Calculated properties

TaAl$_{2}$KO$_{6}$ (#12) (spin-paired calculation) was studied in r²SCAN, where its formation energy equals -3.06 eV/atom. Be$_{2}$BaN$_{2}$ (#140) was studied in diffusion Monte Carlo on cohesion (with LDA's fixed nodes, against r²SCAN), where its DMC correction to the cohesive energy equals -0.23 eV/atom.